DFT results

hexagonal Sr(0001)/cubic LaAlO$_3$(110) interface by r2SCAN+rVV10 with HSE06 band edges (remark: this method failed a lab check: a barrier's change between two metals on one substrate) => electron barrier 0.48 eV, hole barrier 4.39 eV
film of rhombohedral YOF(0001) on hexagonal WSe$_2$(0001) by r2SCAN+rVV10 with HSE06 band edges => valence offset (film less substrate) -2.43 eV, conduction offset (film less substrate) 2.82 eV
marcasite-type OsSb$_2$(010) on an orthorhombic Sc$_2$S$_3$(001) substrate by r2SCAN+rVV10 => work of separation 0.47 J/m², shortest distance across 2.51 Å, interface dipole 0.19 eV
1L-GaSe on an IrO$_2$(110) electrode by r2SCAN+rVV10 => unrelaxed work of separation 0.416 J/m², spacing 2.295 Å, work function of the contact 6.109 eV, change of vacuum level on adding the sheet -0.479 eV